First-principles data

otherwise clean Ge(001)-2x1 strained in plane by +1.5%, reaction SiH2* → SiH* + H* (decomposition of an adsorbed fragment; the group's H moves to a surface Ge atom that is two bonds from its site) bridging the two atoms of one dimer (Ge and Ge), periodic surface cell, 2.64 nm² / r²SCAN+rVV10 (remark: this method missed its lab check on barriers) / activation barrier: 1.39 eV / reverse barrier: 1.07 eV
a free-standing (112) film of 6 cation layers cut from tetragonal (P42/nmc) Hf0.5Zr0.5O2, indexed on a 3.6 × 3.6 × 5.2 Å cell, Hf and Zr in alternate planes, bare / r²SCAN+rVV10 (remark: this method missed its lab check; the film left that phase as it relaxed, and what it became depends on the search) / change from the bulk in the spacing between cation layers 1 and 2 (counted from the surface, mean of both faces): -29.0 % / change from the bulk in the spacing between cation layers 2 and 3 (counted from the surface, mean of both faces): 24.6 % / change from the bulk in the spacing between cation layers 3 and 4 (counted from the surface, mean of both faces): -21.1 %
gaseous AlMe3(NH3), name: amminetrimethylaluminium / binary-encounter-Bethe (BEB) theory on Hartree-Fock orbitals with an ωB97M-V threshold (remark: not checked against measurements) / total electron-impact ionization cross section at 70 eV: 16.0 Å² / total electron-impact ionization cross section at 100 eV: 15.3 Å² / total electron-impact ionization cross section at 200 eV: 11.8 Å² / total electron-impact ionization cross section at 500 eV: 6.76 Å² / total electron-impact ionization cross section at 1000 eV: 4.06 Å²
C substituting for S in free-standing monolayer 1T-HfS₂ / r²SCAN+rVV10+SOC (remark: the same atoms are lower as another defect; such values missed their lab check) / transition level above valence band (+1/0): 0.45 eV / transition level below conduction band (+1/0): 1.12 eV / transition level relative to the vacuum level (+1/0): -6.19 eV / transition level above valence band (0/-2): 0.85 eV / transition level below conduction band (0/-2): 0.71 eV / transition level relative to the vacuum level (0/-2): -5.79 eV
gaseous InMe(NHMe)⁻, singlet, anion of: methyl(methylamido)indium / ωB97X-D3(BJ) / In-C distance (center to ligand): 2.289 Å / In-N distance: 2.138 Å / C-In-N angle: 92 degrees
dissociative electron attachment to gas-phase SO₂Br₂ yielding SOBr₂⁻ + O / PBE0-D3(BJ)//ωB97X-D3(BJ) (remark: not checked against measurements) / thermochemical threshold energy at 0 K: 1.19 eV
MoO₂* → MoO* + O* on the Mo/N-terminated β-Mo₂N(001) surface / RPBE//rev-vdW-DF2 / activation barrier from the adsorbed reactant: 1.85 eV
amorphous InGaZnO₄ cooled from the melt at 270 K/ps, O atom (bonded to 2 Ga and 1 Zn; 3.35 Å from the defect) at interstitial H (charge -1; as a hydroxyl; nearest metals Zn at 2.4 Å, Zn at 2.4 Å, In at 2.5 Å, Ga at 2.6 Å and In at 2.6 Å) / LAK on r²SCAN geometries (remark: such values missed their lab check; a learned potential made the glass; metals trap two of the electrons, and in HSE06 such forms are almost never as stable as charge +1) / quadrupole coupling C_Q of ¹⁷O: 5.46 MHz
gas-phase reaction P(NiPr2)3 → P(NHiPr)(NiPr2)2 + propene / PBE0-D3(BJ) (remark: not checked against measurements) / activation enthalpy at 298 K (one step): 263.4 kJ/mol / activation entropy at 298 K and 1 bar (one step): 4 J/(mol K)
gas-phase dissociation ZnEt2(NMe3)⁺ → ZnEt(NMe3) + C2H5⁺ / ωB97M-V//ωB97X-D3(BJ) (remark: not checked against measurements) / dissociation energy at 0 K: 3.90 eV
an N vacancy near the interface of SiO2 on Si3N4, 0.7 Å into the amorphous Si3N4 from interface 1, at a site bonded to 3 Si / DFT (r2SCAN) (remark: one site in one model; shallow levels aren't counted; the defect moves or rebonds away from this site) / stable charge with the Fermi level at the VBM of amorphous Si3N4: 1 e / stable charge with the Fermi level at the CBM of amorphous Si3N4: -1 e
ferroelectric o-phase (Pca21) Hf₀.₅Zr₀.₅O₂ (001) layer between two grounded W (110) contacts, 8 cation planes thick, ordered alloy, bcc W strained to fit the film, abrupt single-domain model, polarization counted from cubic fluorite, with Ti in place of all the outermost cations at its top interface, polarized away from the top interface / RPBE on r²SCAN+rVV10 geometries (remark: not checked against measurements) / out-of-plane electric field in the film (negative if it opposes the polarization): 0.8 MV/cm
wurtzite Al₀.₆₇Sc₀.₃₃N with 8.33% Lu on the cation sublattice, zero external stress, random alloy modelled by one Al₂₈Sc₁₆Lu₄N₄₈ SQS, no domain walls / DFT (r2SCAN) (remark: not checked against measurements) / piezoelectric constant e33: 2.54 C/m² / piezoelectric constant e31: -0.71 C/m² / piezoelectric constant e15: -0.23 C/m² / piezoelectric constant e31,f of a clamped film: -2.44 C/m²
silicon carbide [F-43m], lattice C atom given an initial recoil energy, 184-atom simulation box at 0 K, one trajectory at recoil energy 27.1 eV, 4 bonded Si neighbours, knock-on direction tilted approx. 3° from [110] and 33° from the direction towards one of them, C atom 3.1 Å forward along the recoil axis and 0.2 Å off it / r²SCAN molecular dynamics / number of vacant C sites left: 1 / number of vacant Si sites left: 0.00 / number of atoms left out of place (interstitial, shifted or on another element's site): 2 / number of atoms that took a like atom's site: 0.00 / final distance of the struck atom from its site: 5.7 Å
Te-doped 3C-SiC (F-43m) with 3.7% of the C sites substituted (1.8×10²¹ cm⁻³), neutral dopants on a regular lattice, r2SCAN cell of the dopant-free crystal, SOC off / LAK on r²SCAN geometries (remark: the same calculation in HSE06 missed its lab check; its carriers just fill a band of the ordered array, and might be free in a random alloy) / theoretical change in the band gap on doping (between the host-like band edges): -0.715 eV
amorphous In-Ga-Zn oxide (In:Ga:Zn = 2:1:1), Zn atom (bonded to 4 O at 1.87 to 2.12 Å), defect-free, quenched sample 7 / LAK on r²SCAN geometries (remark: such values missed their lab check; a learned potential made the glass) / quadrupole coupling C_Q of ⁶⁷Zn: -32.2 MHz
one Ti atom on free-standing graphene with a six-atom hole (one ring) whose 6 rim atoms are replaced by O / rev-vdW-DF2 on r²SCAN+rVV10 geometries (remark: the same calculation in r2SCAN+rVV10 missed its lab check; a lower state that displaces an atom of the sheet isn't counted) / binding energy (at its deepest site, against the free atom, positive if bound): 1.73 eV / energy relative to an adatom on the pristine sheet (at its deepest site): 0.03 eV
a 3-atom Cu cluster on bare tetragonal W2N(001), of the β-Mo2N type, lowest form found, unreacted with the surface / RPBE (remark: the same calculation in r2SCAN+rVV10 missed its lab check; the surface is metastable, as it has a lower form) / binding energy per atom against isolated adatoms (positive if bound): -0.03 eV / energy to detach one atom as an isolated adatom: 0.50 eV / energy per atom relative to the bulk metal: 0.16 eV / binding energy per atom against free atoms (positive if bound): 2.88 eV
NF₃/β-Si₃N₄(0001) adsorption system with site densities of 6.0 per nm² for NH₂ and 6.0 per nm² for NH, molecularly adsorbed at 0.67 per nm² / rev-vdW-DF2//r²SCAN+rVV10 (remark: not checked against measurements) / adsorption energy (negative if bound): -0.20 eV
N_Si defect in a free-standing WSi₂N₄ monolayer / hybrid DFT (HSE06) (remark: a further charge may be stable) / most stable charge with Fermi level in mid gap: -1 e / highest stable charge: 0.00 e / lowest stable charge: -2 e
gas-phase reaction Ti(OMe)4 + H2O → Ti(OH)(OMe)3 + MeOH / transition-state theory on CCSD(T)//PBE0-D3(BJ) (remark: not checked against measurements; the saddle lies below the separated products; the barrier from the reactants' complex may be much higher) / log10 of the rate per molecule in s⁻¹ under 100 Pa of the co-reactant (200 °C): 0.6 / log10 of the rate per molecule in s⁻¹ under 100 Pa of the co-reactant (300 °C): 0.9 / log10 of the rate per molecule in s⁻¹ under 100 Pa of the co-reactant (400 °C): 1.2
cubic rocksalt (B1) ZnO with 16.7% strontium substitution on the cation sublattice, fully relaxed, single Zn₄₀Sr₈O₄₈ SQS / HSE06 on r²SCAN+rVV10 geometries (remark: not checked against measurements) / highest filled level relative to the wurtzite phase's (aligned at the anions): 0.11 eV / lowest empty level relative to the wurtzite phase's (aligned at the anions): 0.17 eV
Cl-terminated Si(100)-(2×1), one Cl per surface dimer atom, reaction Cl* + Si2H6 → SiH3* + SiH3Cl, simulation cell cross-section 1.18 nm² / optB88-vdW//r²SCAN+rVV10 (remark: not checked against measurements) / reaction energy (from the separated reactants to the separated products): -0.32 eV
the reaction Ru(tmm)(CO)3(g) + 3 H2(g) → Ru(s) + C2H4(g) + 3 CO(g) + 2 CH4(g), tmm: trimethylenemethane / CCSD(T) with measured sublimation enthalpies / reaction enthalpy at 298 K: -0.42 eV
wurtzite GaN with Sr on 12.5% of the cation sites and Hf on 12.5% of the cation sites, stress-free, one quasi-random Ga36Sr6Hf6N48 cell / r²SCAN+rVV10 (remark: not checked against measurements) / longitudinal sound speed along c at open circuit: 6.41 km/s
sapphire (alumina), carbon-for-oxygen substitution, spin-1/2 center with charge +3 and roughly C1 symmetry / PBEsol on HSE06 geometries / net spin on all the Al atoms: 0.11 electrons / net spin on all the C atoms: 0.57 electrons / net spin on all the O atoms: 0.32 electrons
the Si adatom on Pd/Si-terminated Fe2P-type Pd2Si(10-10), ideal cut, lowest-energy termination / PBEsol + transition-state theory with r²SCAN vibrations (remark: the same calculation in r2SCAN missed its lab check on pure metals' adatoms; the vibrations may not be converged with the k-points; the crystal distorts easily, so it may depend on the cell; may be far off, as the crystal is nearly unstable) / log10 of the defect's own diffusion coefficient in cm²/s at 300 °C (across [001]): -8.8 / log10 of the surface mass-transport diffusivity δD in cm³/s at 100 °C (across [001], stoichiometric crystal): -32.6 / log10 of the surface mass-transport diffusivity δD in cm³/s at 300 °C (across [001], stoichiometric crystal): -24.6 / log10 of the surface mass-transport diffusivity δD in cm³/s at 400 °C (across [001], stoichiometric crystal): -22.4
gas-phase dissociative electron attachment e⁻ + GaMe2(NHtBu) → GaMe(NHtBu)⁻ + CH3 / r²SCAN-D4//ωB97X-D3(BJ) (remark: not checked against measurements) / thermochemical threshold energy at 0 K: 1.83 eV
CH₃N(CH₂)CH₃(ads) on Al₃Ta(110) with Al termination / rev-vdW-DF2 / shortest bond from adsorbate C to surface Al: 2.06 Å / shortest bond from adsorbate N to surface Al: 2.07 Å / longest C-N bond length within the adsorbate: 1.51 Å
HF adsorbed on W(110) / detailed balance with unit sticking on rev-vdW-DF2 (remark: this method missed its lab check on binding energies) / log10 of the desorption rate constant in s⁻¹ (200 °C): 11.0 / log10 of the desorption rate constant in s⁻¹ (300 °C): 11.5 / log10 of the desorption rate constant in s⁻¹ (400 °C): 11.8
amorphous In-Ga-Zn-O (In:Ga:Zn = 4:1:1), O atom (bonded to 2 In and 2 Zn; 3.41 Å from the defect) at an O vacancy holding one H (charge -1; as H on metal; the missing O was bonded to 1 In and 2 Ga; nearest metals Zn at 1.7 Å, In at 1.8 Å, In at 2.3 Å, In at 2.4 Å and Ga at 3.5 Å) / DFT (r2SCAN) (remark: not checked against measurements; a learned potential made the glass; metals trap two of the electrons, and in HSE06 such forms are almost never as stable as charge +1; without the cell's charged background, about 0.2 eV higher per unit of positive charge; with the core hole its sign may differ) / initial-state O 1s binding-energy shift (relative to its element's mean in the defect-free film): 0.47 eV / initial-state O 1s binding-energy shift (relative to the same atom without the defect): -0.05 eV
reaction of adsorbed RuCl₄ with adsorbed Al to form adsorbed RuCl₃ and adsorbed AlCl on the Al-terminated (100) facet of RuAl / harmonic transition-state theory on optB88-vdW//rev-vdW-DF2 (remark: the same calculation in rev-vdW-DF2 missed its lab check on barriers; a bond is so stretched that an adsorbate may be little more than its pieces; the saddle is only one stage's, and another may be higher; DFT didn't follow the whole path) / log10 of the backward rate constant in s⁻¹ (300 °C, per site at unit coverages): 6.4